When MgZn2-type LuOs2 (DFT-r2SCAN optimised crystal structure) is calculated with LAK, the Fermi velocity averaged over the Fermi surface is 3.49 ×10⁵ m/s.

We ran HSE06 on ψ-Au3In2 (DFT-r2SCAN optimised crystal structure) (remark: the lattice has imaginary phonons at 295 K in one or more functionals) and found that its Fermi velocity averaged over the Fermi surface is 13.5 ×10⁵ m/s.

We ran PBEsol on In2Bi (space group P63/mmc) (DFT-r2SCAN optimised crystal structure) (remark: without dispersion, so weakly bound layers or chains may lie too far apart) and found that its Fermi velocity averaged over the Fermi surface is 10.3 ×10⁵ m/s.

We ran HSE06 on YHg (space group Pm-3m) (DFT-r2SCAN optimised crystal structure) and found that its Fermi velocity averaged over the Fermi surface is 7.31 ×10⁵ m/s.

When B2 MgAg (DFT-r2SCAN optimised crystal structure) is calculated with r²SCAN + SOC, the Fermi velocity averaged over the Fermi surface is 14.0 ×10⁵ m/s.

We ran HSE06 on La2Ni2In (space group P4/mbm) (DFT-r2SCAN optimised crystal structure) and found that its Fermi velocity averaged over the Fermi surface is 4.96 ×10⁵ m/s.

We ran LAK on HfNi2Si2 (space group I4/mmm) (DFT-r2SCAN optimised crystal structure) and found that its Fermi velocity averaged over the Fermi surface is 5.91 ×10⁵ m/s.

We ran HSE06 on YAu2Si2 (space group I4/mmm) (DFT-r2SCAN optimised crystal structure) and found that its Fermi velocity averaged over the Fermi surface is 9.75 ×10⁵ m/s.

When CaZn2 (space group P63/mmc) (DFT-r2SCAN optimised crystal structure) is calculated with HSE06, the Fermi velocity averaged over the Fermi surface is 7.58 ×10⁵ m/s.

When YPt2Si (space group Pnma) (structure relaxed with r2SCAN, axes chosen so that a > b > c) is calculated with LAK, the Fermi velocity averaged over the Fermi surface is 4.07 ×10⁵ m/s.

We ran LAK on Sc5Si3 (space group P63/mcm) (r2SCAN structure) and found that its Fermi velocity averaged over the Fermi surface is 2.27 ×10⁵ m/s.

When L12 CuAu3 (DFT-r2SCAN optimised crystal structure) is calculated with LAK, the Fermi velocity averaged over the Fermi surface is 12.3 ×10⁵ m/s.

When LaNiSi2 (space group Cmcm) (r2SCAN cell and atomic positions, with b > a > c) is calculated with r²SCAN + SOC, the Fermi velocity averaged over the Fermi surface is 5.78 ×10⁵ m/s.

We ran LAK on Pd3Pb2As (space group Cmc21) (structure relaxed with r2SCAN, axes chosen so that a > b > c) and found that its Fermi velocity averaged over the Fermi surface is 6.24 ×10⁵ m/s.

When Zr3Al4C6 (space group R-3m) (DFT-r2SCAN optimised crystal structure) is calculated with HSE06, the Fermi velocity averaged over the Fermi surface is 5.63 ×10⁵ m/s.

We ran r2SCAN on NaTl-type LiZn (space group Fd-3m) (DFT-r2SCAN optimised crystal structure) and found that its Fermi velocity averaged over the Fermi surface is 11.3 ×10⁵ m/s.

When LaNi2AsN (space group Cmcm) (at the r2SCAN equilibrium geometry, lattice constants ordered a < c < b) is calculated with r²SCAN + SOC, the Fermi velocity averaged over the Fermi surface is 2.94 ×10⁵ m/s.

When C14 Laves phase KPb2 (DFT-r2SCAN optimised crystal structure) is calculated with PBEsol, the Fermi velocity averaged over the Fermi surface is 7.90 ×10⁵ m/s.

When Ni2Ta9S6 (space group P-62m) (DFT-r2SCAN optimised crystal structure) is calculated with LAK, the Fermi velocity averaged over the Fermi surface is 2.15 ×10⁵ m/s.

We ran LAK on CaRh3B2 (space group P6/mmm) (r2SCAN structure) and found that its Fermi velocity averaged over the Fermi surface is 6.82 ×10⁵ m/s.

When CdMo6S8 (space group R-3) (DFT-r2SCAN optimised crystal structure) is calculated with LAK, the Fermi velocity averaged over the Fermi surface is 1.82 ×10⁵ m/s.

When MnP-type WP (space group Pnma) (r2SCAN structure, axes b < a < c) is calculated with LAK, the Fermi velocity averaged over the Fermi surface is 4.87 ×10⁵ m/s.

We ran PBEsol on YPd2Ga (space group Pnma) (structure relaxed with r2SCAN, axes chosen so that a > b > c) and found that its Fermi velocity averaged over the Fermi surface is 4.03 ×10⁵ m/s.

When LaPd2Al3 (space group P6/mmm) (DFT-r2SCAN optimised crystal structure) is calculated with LAK, the Fermi velocity averaged over the Fermi surface is 7.59 ×10⁵ m/s.